Simulation summary

InCoSi in P2₁/m, monoclinic, ε_biax = +3% in the (010) plane / r2SCAN meta-GGA / lowest optical phonon at the zone centre (negative if imaginary): 102.8 cm⁻¹
RuYSi in P4/nmm, tetragonal / PET-OMat-S (machine-learned potential) / volume: 19.4 Å³ per atom
Ga₄AlP₂BiSb₂ in Cm, monoclinic / HSE06 hybrid DFT / mean electron mass: 0.06 electron masses
LiS₈ in P1̄, triclinic, at p = 1.5 GPa / HSE06+D3(BJ) / theoretical band gap: 0.00 eV
VNb₃O₁₀ in Pm, monoclinic / r²SCAN+D3(BJ)-ATM (remark: doubtful) / mean electron mass: 1.24 electron masses
ZnRh₂Nb in I4/mmm, tetragonal / revTPSS / theoretical band gap: 0.00 eV
Pb3Nb2O8 in R-3m / DFT (PBEsol) / volume: 15.9 Å³ per atom
HgTa₈ in I4/mmm, tetragonal / DFT (PBEsol) / volume: 17.9 Å³ per atom
RhFeF₆ in R3̄, rhombohedral / BLYP (remark: doubtful: it includes the strain energy of another functional's geometry) / energy of formation: -2.03 eV per atom
Al₂In₂NAs₃ in P4̄m2, tetragonal / r2SCAN meta-GGA / volume: 22.0 Å³ per atom
PbSnCd₂Ge₂P₂As₂ in P1, triclinic, ε_biax = +0.8% in the (100) plane / r2SCAN meta-GGA / lowest optical phonon at the zone centre (negative if imaginary): 37.42 cm⁻¹
VSi2 in Fddd, -1.5% biaxial strain in the (100) plane, other dimensions held / DFT (PBEsol) / density of states within about 0.2 eV of the Fermi level: 0.496 states/eV per atom / energy relative to the unstrained cell: 8.674 meV/atom / mean in-plane stress, positive in tension: -7.751 GPa
ordered ZnS₀.₂₅Te₀.₇₅ in R3m, rhombohedral / DFT (PBEsol) / energy of formation: -0.46 eV per atom
Zn₂BeS₂Se in P3m1, trigonal / GW (G0W0@HSE06) / theoretical smallest direct gap: 3.734 eV
zirconium germanate in C222₁, orthorhombic / DFT (PBEsol) / mean electronic relative permittivity: 2.379 / long-wavelength refractive index (mean over directions): 1.542
ZnCdMgS₃ in P3m1, trigonal / MVS / hole mass (harmonic mean over directions): 0.585 m_e